{"formula": "Ir3PtNi4Si8", "sg": "Pm", "case": "neutral Ni monovacancy (site 4 of 4), 32 atoms/cell", "xc": "HSE06", "density of states within about 0.4 eV of the Fermi level [states/eV per atom]": 0.175}
{"formula": "Ru6Ta5MoNi4", "sg": "Fmm2", "xc": "r²SCAN", "volume [Å³ per atom]": 14}
{"formula": "PdNb2S6", "sg": "C2/m", "case": "free-standing 2D crystal, 1 monolayer", "xc": "optB88-vdW", "work function [eV]": 5.9}
{"formula": "Cs2PSe5", "sg": "P-1", "case": "substitutional Te impurity at the P site, 1/4 substitution", "xc": "r²SCAN", "lattice constant a [Å]": 7.566, "lattice constant b [Å]": 7.693, "lattice constant c [Å]": 10.39, "mean distance from the doped site to its 4 nearest neighbours [Å]": 2.663, "change in volume per atom [%]": 2.385}
{"formula": "Zn6S4SeTe", "sg": "Cm", "case": "neutral Te-on-Zn antisite (site 4 of 6), 36 atoms/cell", "xc": "r²SCAN", "theoretical widest gap near the Fermi level [eV]": 0.740, "theoretical gap between filled and empty levels [eV]": 0.740}
{"formula": "Cd4HgZn3Se8", "sg": "P3m1", "case": "neutral Cd monovacancy (site 4 of 4), 48 atoms/cell", "xc": "r²SCAN+D4", "remark": "doubtful", "net spin moment of the cell [μB]": 0.167, "largest spin moment on one atom [μB]": 0.037}
{"formula": "BaMgSi", "sg": "Pnma", "xc": "r²SCAN", "lattice constant a [Å]": 8.223, "lattice constant b [Å]": 4.791, "density [g/cm³]": 3.781, "mean distance to the nearest neighbour [Å]": 3.015, "mean distance from Si to its 4 nearest neighbours [Å]": 2.897, "experiment": "BaMgSi (anti-PbFCl type, P4/nmm): density = 3.81 g/cm³ (directly measured density)"}
{"formula": "Na4AgI5", "sg": "R-3m", "xc": "PBEsol", "mean electron mass [electron masses]": 0.26}
{"formula": "Hf2SnS5Se", "sg": "Cm", "case": "sheet, 2 layers", "xc": "LDA", "remark": "doubtful", "electron affinity [eV]": 5.9}
{"formula": "In6GaNAs6", "sg": "P1", "case": "neutral As-on-In antisite (site 3 of 6), 42-atom cell, from the pure elements", "xc": "TM", "remark": "doubtful: it includes the strain energy of another functional's geometry", "defect formation energy [eV]": 1.6}
{"formula": "Ta2WB2(100)", "sg": "P4/mbm", "case": "9.1 Å thick film", "xc": "AM05", "remark": "doubtful: it includes the strain energy of another functional's geometry", "surface energy [J/m²]": 4.2}
{"formula": "Fe3Pt2Ni(100)", "sg": "C2/m", "case": "12.8 Å thick film", "xc": "r²SCAN", "work function [eV]": 4.9}
{"formula": "MgTi2Nb(110)", "sg": "P4/mmm", "case": "11.7 Å thick film", "xc": "LDA", "remark": "doubtful: it includes the strain energy of another functional's geometry", "surface energy [J/m²]": 1.8}
{"formula": "rock-salt ScN", "sg": "Fm-3m", "case": "Nb substituting for Sc, 1 in 16", "xc": "PBEsol", "substitution energy [eV]": 0.7}
{"formula": "SrCuGaSi2", "sg": "I-4m2", "case": "neutral Ga monovacancy, 25 atoms/cell", "xc": "HSE06", "density of states within about 0.4 eV of the Fermi level [states/eV per atom]": 0.211}
{"formula": "Zr3Au", "sg": "P4/mmm", "xc": "PBEsol", "energy of formation [eV per atom]": -0.3}
{"formula": "TiCoSi", "sg": "P-62m", "case": "substitutional Ag impurity at the Co site, 1/9 substitution", "xc": "LDA", "remark": "doubtful: it includes the strain energy of another functional's geometry", "substitution energy [eV]": 1.8}
{"formula": "Ti2GaC", "sg": "R3m", "xc": "r²SCAN+SOC", "density of states within about 0.2 eV of the Fermi level [states/eV per atom]": 0.294, "mean Fermi velocity [10⁵ m/s]": 4.814}
{"formula": "HfMoSb", "sg": "I4/mmm", "xc": "HSE06", "energy of formation [eV per atom]": -0.4}
{"formula": "Sc6N5", "sg": "C2/m", "case": "neutral N vacancy (site 1 of 3), 33-atom cell", "xc": "HSE06", "density of states within about 0.4 eV of the Fermi level [states/eV per atom]": 0.218}
{"formula": "Ni2AuIn4", "case": "(10-11)-oriented film, thickness ≈ 7 Å, indices referred to the ordered cell", "xc": "PBEsol+DMFT", "theoretical band gap [eV]": 0.0}
{"formula": "rhombohedral Bi2Se3", "xc": "DD-r²SCANH+SOC", "theoretical gap between filled and empty levels [eV]": 0.118}
{"formula": "Cs2ThCl6", "sg": "Fm-3m", "case": "(111) surface, 12.3 Å film", "xc": "HSE06", "ionization potential [eV]": 8.0}
{"formula": "In3GaAl3As7", "sg": "Imm2", "case": "neutral As monovacancy (site 3 of 7), 28-atom cell, chemical potentials of the pure elements", "xc": "LDA", "remark": "doubtful: it includes the strain energy of another functional's geometry", "defect formation energy [eV]": 3.0}
{"formula": "Ba2AuN(11-20)", "sg": "R-3m", "case": "10.0 Å thick film", "xc": "HSE12s+SOC", "remark": "doubtful: it includes the strain energy of another functional's geometry", "surface energy [J/m²]": 0.4}
{"formula": "K2PdCd2Cl8", "sg": "C2/m", "xc": "PBEsol", "mean distance from Cd to its 4 nearest neighbours [Å]": 2.591}
{"formula": "FePd9Sn2", "sg": "P4/mmm", "case": "neutral Pd monovacancy (site 3 of 4), 24 atoms/cell", "xc": "r²SCAN", "density of states within about 0.4 eV of the Fermi level [states/eV per atom]": 0.544, "spin polarisation near the Fermi level [%]": -17.92, "net spin moment of the cell [μB]": 9.114, "largest spin moment on one atom [μB]": 3.550}
{"formula": "BaZnSi", "sg": "P6_3/mmc", "xc": "v2-sregTM", "density of states within about 0.4 eV of the Fermi level [states/eV per atom]": 0.388}
{"formula": "HfIrAl2", "sg": "Cmcm", "xc": "PET-OMat-S (machine-learned potential)", "remark": "without LO-TO splitting", "top optical phonon [cm⁻¹]": 379}
{"formula": "SrCo2N2(100)", "sg": "I4/mcm", "case": "12.0 Å thick film", "xc": "HISS", "remark": "doubtful: it includes the strain energy of another functional's geometry", "surface energy [J/m²]": 1.6}
{"formula": "Rb2NbSeCl5", "sg": "I4mm", "case": "substitutional Mo impurity at the Nb site, 1/4 substitution", "xc": "mTASK", "net spin moment of the cell [μB]": 0.994, "largest spin moment on one atom [μB]": 1.391}
{"formula": "NiF5", "sg": "C2/c", "xc": "LDA", "density of states within about 0.4 eV of the Fermi level [states/eV per atom]": 0.876, "spin polarisation near the Fermi level [%]": -31.63, "largest spin moment on one atom [μB]": 0.326}